Calculated properties

compound, space group, case, functional, remark, result, experiment
Mo4N8RuTi3, Cm, -, r²SCAN+D3(BJ), -, electronic DOS in a window of about ±0.4 eV centered on the Fermi energy 0.336 states/eV per atom, -
hexagonal GaP, -, "titanium substitutional on gallium, 1 in every 18 substituted", r2SCAN meta-GGA, -, ΔE_sub 0.44 eV, -
(100)-oriented FeIr2Rh surface, I4/mmm, 3.8 Å thick film, TM, -, theoretical bandgap 0.00 eV, -
MoS2Se2V, P-6m2, "antimony substitutional on molybdenum, 1 in every 4 substituted", DFT-LDA, -, electronic DOS in a window of about ±0.4 eV centered on the Fermi energy 0.632 states/eV per atom; spin polarization near the Fermi level -9.48 %; highest spin moment of any atom 0.503 μ_B, -
Al5Rh2, P63/mmc, -, mBEEF, -, E_f -0.88 eV/atom, -
Cs2YbBr4, I4/mmm, -, r2SCAN meta-GGA, 4f levels left out, theoretical bandgap 5.04 eV, -
InBiO2, R-3m, "Pb substituting for In, 1 in 7", HSE06 hybrid DFT, -, electronic DOS in a window of about ±0.4 eV centered on the Fermi energy 0.104 states/eV per atom, -
Ca2LaY, P4mm, -, DFT (PBEsol), -, wavenumber of the lowest-lying optical phonon at the Brillouin zone centre (negative if imaginary) 75.97 cm^-1, -
Co3Pd, I4/mmm, "copper substitutional on cobalt (site 2 of 2), 6.67% Cu substitution", r2SCAN meta-GGA, -, lattice constant a 3.676 angstrom; lattice parameter c 7.143 angstrom; average distance from the dopant site to its 12 nearest neighbors 2.601 angstrom; ΔV_atom/V_atom 0.336 %, -
Ta3W, P4/mmm, "hafnium substitutional on tungsten, 1 in every 8 substituted", r²SCAN+SOC, -, electronic DOS in a window of about ±0.4 eV centered on the Fermi energy 1.098 states/eV per atom, -
Al5CoCu2Ni2, P4mm, -, PBEsol+DMFT, -, largest lasting magnetic moment of any d shell in the paramagnetic regime 0.271 μ_B; largest instantaneous d-shell magnetic moment 1.309 μ_B, -
Au5Pd5Sr2, Pmmm, "calcium substitutional on strontium (next to 6 Au and 12 Pd), 1 in every 4 substituted", HSE06 hybrid DFT, doubtful: it includes the strain energy of another functional's geometry, ΔE_sub 0.27 eV, -
AuAlS2, P2/c, -, HSE03, -, "theoretical direct gap Eg,dir 2.013 eV; harmonic average of the effective mass of holes over crystal directions 0.361 m_e", -
Pt2SrZn3, P6/mmm, "neutral oxygen interstitial defect, 36-atom supercell, elemental reference states", DFT (PBEsol), doubtful, E_f -2.76 eV, -
MoS2Te2Zr, P3m1, "indium substitutional on molybdenum, 1 in every 4 substituted", HSEsol, -, electronic DOS in a window of about ±0.4 eV centered on the Fermi energy 0.353 states/eV per atom, -
NaBaAgSnSe4, I-4, -, PBEsol+D3(BJ)+SOC, -, atomic volume 26.6 Å3/atom, -
CuPd8, I4/mmm, -, PET-OMat-S (machine-learned potential), -, stiffness matrix element C44 68.56 GPa; ν (Hill average) 0.381; polycrystalline longitudinal sound velocity 4.332 km s⁻¹; polycrystalline shear wave velocity 1.897 km s⁻¹; θD^el 258.8 K, -
ordered In0.5Ga0.5S, I4/mcm, "neutral gallium vacancy, 32-atom supercell, elemental reference states", r²SCAN-L, doubtful: it includes the strain energy of another functional's geometry, E_f 3.61 eV, -
(110)-oriented CoGa4Rh3 surface, P4/mmm, 10.5 Å thick film, r2SCAN meta-GGA, doubtful, mean NN distance 2.516 angstrom; slab thickness d between the centres of the outermost atoms 8.743 angstrom; smallest interatomic separation 2.415 angstrom, -
(100)-oriented Ge2SiSn3 surface, I-4m2, "film thickness: 8.6 Å, termination: H", HSEsol, -, theoretical bandgap 1.45 eV, -
BaCa3Se4, P4/mmm, "neutral Ca vacancy (site 2 of 2), 32-atom cell, from the pure elements", r²SCAN+D3(BJ)-ATM, doubtful: it includes the strain energy of another functional's geometry, E_f 7.10 eV, -
(100)-oriented CaGe2PtSi surface, I4mm, 8.7 Å thick film, DFT-LDA, doubtful, electronic DOS in a window of about ±0.2 eV centered on the Fermi energy 0.380 states/eV per atom, -
Ni3Pd2, Pm, -, DFT (PBEsol), -, theoretical bandgap 0.00 eV, -
CdMg2Se4Zn, Cm, -, HSE06 hybrid DFT, -, theoretical bandgap 2.28 eV, -
TaRu3, P63/mmc, -, DFT (PBEsol), -, electronic DOS in a window of about ±0.2 eV centered on the Fermi energy 1.222 states/eV per atom, -
Ca2O5W, C2, -, r2SCAN meta-GGA, -, average electron effective mass 3.07 m_e, -
AlCaFO4Si, C2/c, "germanium substitutional on aluminum, 1 in every 6 substituted", PBEsol+SOC, -, total spin magnetic moment of the cell 1 μ_B; highest spin moment of any atom 0.367 μ_B; magnitude of the largest atomic orbital magnetic moment 0.000 μ_B, -
Ca2NBr, R-3m, -, r2SCAN meta-GGA, -, lattice constant a 3.710 angstrom; lattice parameter c 20.60 angstrom; mass per unit volume 3.532 g/cm³; mean NN distance 2.618 angstrom; smallest interatomic separation 2.463 angstrom, "a = 3.717, c = 21.558 Å"
Hf2N4Zr3, P-3m1, -, DFT (PBEsol), without LO-TO splitting, highest optical phonon frequency at Γ 524 cm^-1, -
roterbärite (BiCuPdSe3), -, "(010) facet, 7.9 Å thick film", r2SCAN meta-GGA, -, ionization potential 5.30 eV, -
(110)-oriented Co2Fe3Mn2 surface, C2/m, 11.4 Å thick film, DFT (PBEsol), -, theoretical bandgap 0.00 eV, -
(100)-oriented Ge3SiTiW surface, C2, 4.2 Å thick film, HSE06 hybrid DFT, -, work function Φ 4.67 eV, -